{"compound": "Fe2Mo", "space_group": "P63/mmc, hexagonal", "method": "DFT (PBEsol)", "remark": "doubtful", "formation energy [eV per atom]": -0.1}
{"compound": "Ta11Cr", "space_group": "Cmmm, orthorhombic", "system": "+1.6% biaxial strain in the (100) plane", "method": "vdW-DF3-opt1", "calculated band gap [eV]": 0.0}
{"compound": "ilmenite-type magnesium metagermanate", "space_group": "R-3, rhombohedral", "system": "-1.5% uniaxial strain along [1-100]", "method": "AM05", "electron effective mass [electron masses]": 0.33}
{"compound": "Cs2MgCoAg2S4", "space_group": "C222", "method": "DFT (PBEsol)", "magnetic moment [μB per atom]": 0.3}
{"compound": "RuI3 (ruthenium triiodide)", "space_group": "C2/m, monoclinic", "method": "PBEsol+SOC", "density of states within about 0.2 eV of the Fermi level [states/eV per atom]": 1.169, "largest spin moment on one atom [μB]": 0.023}
{"compound": "VMo2TaSe8", "space_group": "P3m1, trigonal", "system": "+1.5% uniaxial strain along [11-20]", "method": "HSE06 hybrid DFT", "magnetic moment [μB per atom]": 0.1}
{"compound": "LuFe2CoC", "space_group": "P4/mmm", "method": "HSE06 hybrid DFT", "formation energy [eV per atom]": 0.0}
{"compound": "La6CuAuAl6Si4", "space_group": "P-62m", "system": "+4.5% biaxial strain in the (0001) plane", "method": "DFT (PBEsol)", "density of states within about 0.4 eV of the Fermi level [states/eV per atom]": 0.507, "energy relative to the unstrained cell [meV/atom]": 30.85, "mean in-plane stress, positive in tension [GPa]": 4.655}
{"compound": "KMnVF6", "space_group": "P312", "method": "r2SCAN meta-GGA", "formation energy [eV per atom]": -3.1}
{"compound": "C4H9NO2Se", "space_group": "P-1", "method": "rVV10", "volume [Å³ per atom]": 9}
{"compound": "Sr2RhCoSi2", "space_group": "P-4m2", "system": "+1.2% biaxial strain in the (001) plane", "method": "DFT (PBEsol)", "density of states within about 0.2 eV of the Fermi level [states/eV per atom]": 0.556, "mean in-plane stress, positive in tension [GPa]": 1.573}
{"compound": "Zr2MnS4", "space_group": "Fd-3m, cubic", "system": "spins alternating (001) planes", "method": "DFT (PBEsol)", "volume [Å³ per atom]": 20}
{"compound": "Lu5Se4S", "space_group": "I4/mmm", "method": "HSE06 hybrid DFT", "density of states within about 0.2 eV of the Fermi level [states/eV per atom]": 0.301}
{"compound": "Sc6CrIr5", "space_group": "Immm, orthorhombic", "method": "PET-OMat-S (machine-learned potential)", "remark": "without LO-TO splitting", "highest zone-center phonon [cm⁻¹]": 313}
{"compound": "AgNi3Cu2", "space_group": "P-3m1, trigonal", "system": "on the lattice of CoNi3Cu2", "method": "r2SCAN meta-GGA", "transverse speed of sound in a polycrystal [km/s]": 2.895, "elastic Debye temperature [K]": 437.3}
{"compound": "Cu2Al3", "space_group": "I4/mmm", "method": "MACE-MPA-0 (machine-learned potential)", "formation energy [eV per atom]": -0.1}